First-principles data

crystal	case	functional	remark	dissociation energy at 0 K [eV]
cleavage of the ZnCl(AsH₃)–Cl bond in gas-phase ZnCl₂(AsH₃)	-	ωB97M-V//ωB97X-D3(BJ)	not checked against measurements	4.51
the gas-phase dissociation CoCl(CO)2 → CoCl(CO) + CO	-	B2GP-PLYP-D3(BJ)//ωB97X-D3(BJ)	not checked against measurements	0.89
gas-phase dissociation Hdmpd → (CH3)2CCHC(CH2)2 + H	parent molecule: 2,4-dimethyl-1,3-pentadiene	CCSD(T)//ωB97X-D3(BJ)	not checked against measurements	3.78
cleavage of the MoCl₂–O bond in gas-phase MoOCl₂	-	ωB97M-V//ωB97X-D3(BJ)	not checked against measurements	6.52
gas-phase dissociation Ir(MeCp)(cod) → Ir(cod) + MeCp	cod: 1,5-cyclooctadiene	B2GP-PLYP-D3(BJ)//ωB97X-D3(BJ)	not checked against measurements	5.24
gas-phase dissociation Mg(OMe)2 → Mg(OMe) + OCH3	-	r²SCAN-D4//ωB97X-D3(BJ)	not checked against measurements	3.75
the gas-phase dissociation SiMe2(vinyl) → SiMe2 + C2H3	-	PBE0-D3(BJ)//ωB97X-D3(BJ)	not checked against measurements	3.26
gas-phase dissociation AlMe(NMe2)2 → Al(NMe2)2 + CH3	-	ωB97M-V//ωB97X-D3(BJ)	not checked against measurements	3.75
gas-phase dissociation SiMe2(OH)2 → SiMe(OH)2 + CH3	-	ωB97M-V//ωB97X-D3(BJ)	not checked against measurements	4.13
the gas-phase dissociation TaCl4(dmae) → TaCl3(dmae) + Cl	dmae: 2-dimethylaminoethoxo	ωB97M-V//ωB97X-D3(BJ)	not checked against measurements	3.81
bond scission in a free HfCl₃(OAc) molecule to form HfCl₃ and OAc	-	B2GP-PLYP-D3(BJ)//ωB97X-D3(BJ)	not checked against measurements	5.74
gas-phase dissociation SiCl4(PMe3) → SiCl3(PMe3) + Cl	-	PBE0-D3(BJ)//ωB97X-D3(BJ)	not checked against measurements	4.08
cleavage of the CH₃CHCF₃–H bond in gas-phase CF₃CH₂CH₃	parent molecule: 1,1,1-trifluoropropane	r²SCAN-D4//ωB97X-D3(BJ)	not checked against measurements	4.03
gas-phase dissociation Ta(NtBu)F2 → TaF2 + NtBu	-	r²SCAN-D4//ωB97X-D3(BJ)	not checked against measurements; a ground state's spin is unsure	5.88
the gas-phase dissociation TaCl2(NMe2) → TaCl(NMe2) + Cl	-	PBE0-D3(BJ)//ωB97X-D3(BJ)	not checked against measurements; a ground state's spin is unsure	4.85
the gas-phase dissociation C2HF → C2F + H	parent molecule: fluoroacetylene	CCSD(T)//ωB97X-D3(BJ)	not checked against measurements	5.74
the gas-phase dissociation BF3(NCMe) → BF2(NCMe) + F	NCMe: acetonitrile	PBE0-D3(BJ)//ωB97X-D3(BJ)	not checked against measurements	5.58
gas-phase dissociation AlMe2(nBu) → AlMe2 + nBu	-	r²SCAN-D4//ωB97X-D3(BJ)	not checked against measurements	3.05
cleavage of the RhHCl–Cl bond in gas-phase RhHCl₂	-	CCSD(T)//ωB97X-D3(BJ)	not checked against measurements; a ground state's spin is unsure	2.96
gas-phase dissociation SiMe(OEt) → SiMe + OEt	-	CCSD(T)//ωB97X-D3(BJ)	not checked against measurements; a structure keeps a stray imaginary mode	4.76
gas-phase dissociation GaCl2(OtBu) → GaCl(OtBu) + Cl	-	PBE0-D3(BJ)//ωB97X-D3(BJ)	not checked against measurements	4.12
the gas-phase dissociation HSO2 → SO2 + H	-	PBE0-D3(BJ)//ωB97X-D3(BJ)	not checked against measurements	0.94
the gas-phase dissociation RuO(OH) → Ru(OH) + O	-	ωB97M-V//ωB97X-D3(BJ)	not checked against measurements; unsure, as CCSD(T) disagrees; a ground state's spin is unsure	5.08
the gas-phase dissociation WO2(OH)2 → WO(OH)2 + O	-	r²SCAN-D4//ωB97X-D3(BJ)	not checked against measurements	7.38
cleavage of the NO–N bond in gas-phase N₂O	parent molecule: nitrous oxide	CCSD(T)//ωB97X-D3(BJ)	not checked against measurements	4.79
cleavage of the RuBr₃–Cl bond in gas-phase RuClBr₃	-	ωB97M-V//ωB97X-D3(BJ)	not checked against measurements	2.46
bond scission in a free C₆F₁₂O molecule to form (CF₃)₂CFCO and C₂F₅	parent molecule: perfluoro(2-methyl-3-pentanone)	PBE0-D3(BJ)//ωB97X-D3(BJ)	not checked against measurements	3.08
gas-phase dissociation Ni(C2Me2)(CO)3 → Ni(C2Me2)(CO)2 + CO	C2Me2: 2-butyne	B2GP-PLYP-D3(BJ)//ωB97X-D3(BJ)	not checked against measurements	1.07
gas-phase dissociation Te(vinyl)Cl → TeCl + C2H3	-	PBE0-D3(BJ)//ωB97X-D3(BJ)	not checked against measurements	2.60
the gas-phase dissociation SnMeI → SnI + CH3	-	B2GP-PLYP-D3(BJ)//ωB97X-D3(BJ)	not checked against measurements	2.25
cleavage of the ReO₂(NH₂)–O bond in gas-phase ReO₃(NH₂)	-	B2GP-PLYP-D3(BJ)//ωB97X-D3(BJ)	not checked against measurements	6.02
bond scission in a free Mo(CO)₃(NH₃) molecule to form Mo(CO)₃ and NH₃	-	ωB97M-V//ωB97X-D3(BJ)	not checked against measurements	1.24